Calculated properties

InGaZnO₄ [No. 10], substitutional Fe on the Ga site, ordered cation arrangement, net magnetization 4 μB (q = +1), 5 μB (q = 0); r2SCAN meta-GGA (remark: this method missed its lab check); (+1/0) thermodynamic transition level above the valence band edge: 0.40 eV; (+1/0) thermodynamic transition level below the conduction band edge: 1.39 eV
the aqueous cleavage of the Si-O bond of Si(OH)2F-OSiH3 (a cluster model of SiO2) by HF with acetic acid, 3 further explicit waters, etchant at 1 mol/L, its parts already together, associative path; ωB97M-V/SMD//B3LYP-D4 (remark: this method missed its lab check; the change with temperature is unreliable); ΔG‡(80 °C, largest rise from reactants or any earlier minimum): 54.0 kJ/mol; log10 of the Eyring rate constant per bond (s⁻¹) at 80 °C and 1 M preassociated etchant: 4.9
MoBr₃/Mo(111); RPBE//rev-vdW-DF2 (remark: the same calculation in rev-vdW-DF2 missed its lab check; some starts fell apart, so it may be short-lived); Ead (negative = bound): -5.61 eV; formation energy relative to Mo(s), HBr(g) and H₂(g): -5.26 eV
the reaction cyclo[CH2CH2CHCHCH]* → CpH* + H* on Si-terminated C54-TiSi2(111); rev-vdW-DF2 (remark: this method missed its lab check); transition-state energy relative to the adsorbed reactant: 0.75 eV
rutile TiO2 with 2 Sb for Ti and 2 N for O in 8 formula units, lowest arrangement found, stress-free, space group Imm2, the ideal rutile cell's axes a ≤ b; r2SCAN+rVV10 (remark: not checked against measurements; functionals disagree on whether it's polar; undoped rutile TiO2 comes out much too soft; includes local shifts around the defects); mean Ti polar displacement ⟨ua⟩: 0.000 Å; polar displacement parallel to b averaged over titanium sites: 0.000 Å; mean polar off-centring of titanium along the c axis: 0.044 Å
a-SiO₂ (4.1 OH/nm²), O atom (in C7H6O; bonded to C, and to Si of the surface; accepting an H bond from O) of reacted benzaldehyde (inserted into a surface Si-O bond), surface coverage 0.69 nm⁻²; r2SCAN ΔSCF on r2SCAN+rVV10 geometries (remark: its lab check passed, but had no case like this; one small patch, and a learned potential made the glass; the surface is metastable, as it has a lower form; other products may be lower); O 1s core-level binding energy (CLBE, from the surface's pre-adsorption vacuum level, aligned to one measured peak): 538.41 eV; binding energy offset of the oxygen 1s photoemission peak from the substrate's own peak: 0.20 eV; O 1s initial-state shift vs. the substrate line: 0.51 eV; screening component of the substrate-referenced oxygen 1s binding-energy shift: -0.31 eV
Ge(110) surface with each topmost Ge atom bonded to one H atom, etch step (*Ge)(*GeH)2GeH + H2O(g) → (*Ge)(*GeH)2Ge(OH) + H2(g) (H2O replacing H), in-plane cell area of 1.36 nm²; HSE06-D3(BJ)//r2SCAN+rVV10 with a CCSD(T) cluster correction (remark: not checked against measurements); reactant adsorption energy (negative if bound): -0.12 eV; E(separated products) − E(separated reactants): 0.04 eV; final-state energy relative to the separated reactants (products still adsorbed): -0.01 eV; desorption energy of the gas-phase product: 0.05 eV
3C-SiC (space group F-43m) doped with 1.5×10²¹ cm⁻³ B occupying 3.12% of the C sites, periodically doped with neutral impurities, r2SCAN cell parameters from before doping, excluding SOC; HSE06 on r2SCAN geometries (remark: not checked against measurements; its carriers are neither clearly free nor bound); spin-down (minority) shift on doping of the lowest branch of the split conduction band edge: 0.054 eV; spectral weight of the lowest level of the split conduction band edge (minority spin): 67 %; ΔE_CBM (doped − undoped, 2nd-lowest sublevel, minority spin): 0.102 eV; spectral weight of the next-to-lowest minority-spin level formed by the splitting of the bottom of the conduction band: 33 %
one N atom replacing one O atom in amorphous In-Ga oxide (In:Ga atomic ratio 1:5), O site originally coordinated by three Ga at 1.91, 2.06 and 2.07 Å and one In at 2.33 Å; HISS (remark: a learned potential made the glass; not checked against measurements, and a related check on crystals missed; a single hole may be bound too weakly; one site in one model); (+1/0) thermodynamic transition level below the conduction band edge: 1.86 eV; (0/−1) thermodynamic transition level below the conduction band edge: 2.26 eV; (+1/0) thermodynamic transition level above the valence band edge: 2.32 eV; (0/−1) thermodynamic transition level above the valence band edge: 1.93 eV
the reactant complex of the gas-phase oxidative addition CuI + NH3 → CuH(NH2)I, singlet; PW6B95-D3(BJ)//ωB97X-D3(BJ) (remark: not checked against measurements); relative enthalpy ΔH at 298 K (isolated reactants taken as zero): -142.8 kJ/mol
a 5-atom Ti cluster on Cu(111), lowest heaped or upright form; r2SCAN+rVV10; shortest Ti-Ti distance in the cluster: 2.49 Å; nearest-neighbor distance to a surface Cu atom: 2.52 Å; Q_Bader of the cluster: 2.42 e; Hirshfeld-partitioned net spin moment on the supported cluster: 6.0 μB; adhesion energy of the cluster to the support, without cluster relaxation energy (positive = attractive): 9.70 eV
Si(110) surface with each topmost Si atom bonded to one H atom, etch step (*Si)(*SiH)SiF2 + HF(g) + NH3(g) → (*SiH)SiF3 + *SiH + NH3(g) (HF breaking the Si-Si back bond, with NH3 as the proton's relay; once the site has reacted with 1 HF), in-plane cell area of 1.25 nm²; RPBE//r2SCAN+rVV10 (remark: r2SCAN+rVV10 missed its lab check on barriers); activation barrier (from an intermediate): -0.04 eV; ΔETS vs. isolated reactants: -0.24 eV; ΔE‡_rev (adsorbed products → TS): 1.36 eV; effective barrier (largest energy rise from an earlier to a later state along the pathway, including desorption): 0.28 eV
an isolated pair of neutral C and Pt atoms, lowest electronic state found, spin-unrestricted; scalar-relativistic r2SCAN; ⟨S²⟩ value at R = 0.5 Å: 2.02; ⟨S²⟩ value at R = 0.6 Å: 2.00; ⟨S²⟩ value at R = 0.7 Å: 0.00; ⟨S²⟩ value at R = 0.8 Å: 0.00; ⟨S²⟩ value at R = 0.9 Å: 0.00; ⟨S²⟩ value at R = 1 Å: 0.00
CoCp(CO)2 adsorbed on bare Ru(0001), coverage 0.99 per nm², reacted: split into CoC6H5O (on Ru) and CO (on Ru), 1 Co-C bond opened; rev-vdW-DF2 (remark: the same calculation in r2SCAN+rVV10 missed its lab check; other products may be lower); adsorption energy with surface reaction, referenced to the gas-phase molecule (exothermic negative): -3.82 eV
gas-phase silyl group transfer between Nb(CH₃)₃Cl₂ and Si₂H₆ producing Nb(SiH₃)(CH₃)₃Cl and SiH₃Cl; ωB97M-V//ωB97X-D3(BJ) (remark: not checked against measurements); enthalpy change from reactants to products at 298 K: 59.8 kJ/mol; ΔrG(100 °C, 1 bar): 59.8 kJ/mol; ΔrG(200 °C, 1 bar): 58.9 kJ/mol; ΔrG(300 °C, 1 bar): 57.9 kJ/mol; ΔrG(400 °C, 1 bar): 56.7 kJ/mol
reaction SiH₂I(g) + e⁻ → SiH₂⁺(g) + I⁻(g) + e⁻; PBE0-D3(BJ)//ωB97X-D3(BJ) (remark: not checked against measurements); thermochemical threshold Eth(0 K): 8.50 eV
gaseous CoCl2(OH), name: dichloro(hydroxo)cobalt; ωB97X-D3(BJ); ZPE: 0.421 eV; smallest harmonic wavenumber: 106 cm-1; highest harmonic frequency: 3868 cm-1
(1̄11)-oriented monoclinic HfO₂ after surface hydroxylation (2.3 × 10¹⁴ terminal and 2.3 × 10¹⁴ bridging OH groups/cm²), surface O atom (bonded to 2 Hf, and to Si of the adsorbate; 0.6 Å below the adsorbate-free surface's top heavy atom) beside intact adsorbed (3-aminopropyl)triethoxysilane, surface coverage 0.76 nm⁻²; PBEsol ΔSCF on r2SCAN+rVV10 geometries (remark: its lab check passed, but had no case like this; partly dissociated, with a bond stretched by over 18%; a bond of the surface opens); O 1s core-level binding energy (CLBE, from the surface's pre-adsorption vacuum level, aligned to one measured peak): 535.67 eV; binding energy offset of the oxygen 1s photoemission peak from the substrate's own peak: 0.33 eV
a-Al₂O₃ (7.2 OH/nm²), reaction O-H* + WF6 → O-WF5* + HF at a full inhibitor layer of acetic acid (bound by AcOH + OH* → C2H3O2* + H2O; 5.4 per nm²), surface cell area 1.11 nm², p = 10 Pa; transition-state theory on HSE06-D3(BJ)//r2SCAN+rVV10 (remark: not checked against measurements; an unconfirmed saddle; one patch of a glass that a learned potential made; the reference layer relaxed to a lower form; the slab has a lower form; with estimated vibrations); log10(r_net / s⁻¹) per site at 250 °C, competing reactions neglected: -23.5; log10(r_net / s⁻¹) per site at 400 °C, competing reactions neglected: -18.4; log10(r_net / s⁻¹) per site at 550 °C, competing reactions neglected: -15.2
aqueous [Bi(OH)(H2O)5]²⁺, pentagonal pyramidal, singlet; ωB97M-V/SMD//B3LYP-D4 with no outer waters; IAO net charge q(Bi): 1.82 e; mean IAO fragment charge per aquo ligand: 0.14 e; q_IAO(OH ligand): -0.52 e; max q_IAO(H): 0.435 e
amorphous indium zinc oxide with an atomic In:Zn ratio of 1:1, O atom (bonded to 1 In and 3 Zn at 1.97 to 2.21 Å), no defects, quench #3; HSE06 on r2SCAN geometries (remark: such values missed their lab check; a learned potential made the glass); ¹⁷O QCC (C_Q): -1.78 MHz
CH2C(CH2)NC adsorbed on Ni-terminated δ-Ni2Si(100) (axes b < a < c); rev-vdW-DF2; q_ads (Bader): -0.41 e; ΔΦ_ads at an area of 1.05 nm² per adsorbate: -0.25 eV; top harmonic vibrational frequency of the adsorbed species: 3132 cm-1
methylated silica glass (SiCOH) with three Si atoms per methyl group (simulation cell Si₃₀C₁₀O₅₅H₃₀), reaction Si-O + NH3 → Si-NH2 + H-O of one molecule with one Si-O bond, averaged over 3 representative bonds; r2SCAN+rVV10 (remark: this method missed its lab check on reaction energies; the glass is a bond-switching model); energy of the product minus that of the free molecule plus the empty glass: 1.03 eV
o-ScRuSi, crystal structure from r2SCAN, cell edges b, a, c in order of increasing length; HSE06 hybrid DFT; areal ballistic conductance for transport normal to the (111) plane: 0.590 ×10¹⁵ S/m²
thermal ALD of Al₃Sc on Al/Sc-terminated Al₃Sc(111) using ScI₃ and then Al(C₂H₅)₃, doses: 10 Pa for 2 s then 100 Pa for 10 s, with 5 s purges; a mean-field microkinetic model on r2SCAN+rVV10//rev-vdW-DF2 (worse than guessing on published processes) (remark: this model missed its lab check; no growth of Al3Sc, with solid C favoured; that may be false, as this functional puts deposition too far uphill); net Al deposition per ALD cycle at 100 °C: 0.00 atoms/nm²; net Sc deposition per ALD cycle at 100 °C: 0.00 atoms/nm²
β-Si3N4(0001) with 6.0 NH2 and 6.0 NH per nm², etch step (*N)2(*NH)Ge(NH2) + HF(g) + H2O(g) → (*N)2(*NH)GeF + H2O(g) + NH3(g) (HF replacing NH2, with H2O as the proton's relay; Ge in place of the reacting Si atom), 1.50 nm² cell; r2SCAN+rVV10; change in zero-point energy from the adsorbed reactant to the transition state: 0.06 eV; ZPE(TS) − ZPE(separated reactants): 0.25 eV; zero-point correction ΔE_ZPE to the adsorption energy of the co-adsorbed reactant pair: 0.19 eV; vibrational zero-point energy of the separated products relative to that of the separated reactants: 0.03 eV
ionizing collision of an electron with a free SbOBr₃ molecule producing SbOBr₂ + Br⁺ + 2e; PBE0-D3(BJ)//ωB97X-D3(BJ) (remark: not checked against measurements); thermochemical threshold Eth(0 K): 13.88 eV
cubic BAs [No. 216], substitutional H on the As site, charge state -1, 1 unpaired electron, off-center H, free-carrier scattering neglected, defect concentration 1×10²⁰ cm⁻³; r2SCAN + T-matrix and Boltzmann transport (remark: this method missed its lab check on dopants that give free carriers; leaves out scattering by the defect's spin or reorientation); drop in κ_lat at T = 300 K: 93 %; Δ(1/κ) at 300 K: 8.8 m K/kW
BN [F-43m], Y on B's site, neutral; HSE06 (partly with r2SCAN force constants) + T-matrix and Boltzmann transport (remark: the same calculation in r2SCAN missed its lab check; from a small supercell, whose images affect the defect strongly); defect density threshold for 10% suppression of κph at T = 300 K: 2.4e+18 per cm³; defect density threshold for 50% suppression of κph at T = 300 K: 3.8e+19 per cm³
chlorine interstitial (Cl_i) in a-In-Ga-Zn-O with In:Ga:Zn = 4:2:3, at a site where it rests at charge -1 as a chloride ion, with Cl bonded to Zn at 2.61 Å, In at 2.61 Å, In at 2.87 Å, In at 2.90 Å, Fermi level at the conduction band minimum, against ½Cl2; HSE06 (relaxed in HSE06) (remark: a learned potential made the glass; not checked against measurements; one site in one model); defect formation energy E^f[X^q] for q = -1: -0.47 eV
interstitial F in non-crystalline Ga-Zn oxide of metal ratio Ga:Zn = 2:1, charge -1, as a fluoride ion, with F bonded to Ga at 1.87 Å; r2SCAN meta-GGA (remark: a learned potential made the glass); highest harmonic LVM wavenumber of the defect in a rigid host: 438 cm-1; Bader charge on that F atom: -0.80 e
wurtzite-structure Al₀.₆₇Sc₀.₃₃N with 8.33% of its cation sites occupied by Y, (0001) film, -3% biaxial strain, one Al₂₈Sc₁₆Y₄N₄₈ SQS; DFT (PBEsol) (remark: not checked against measurements); c-axis longitudinal acoustic velocity with piezoelectric stiffening: 8.48 km/s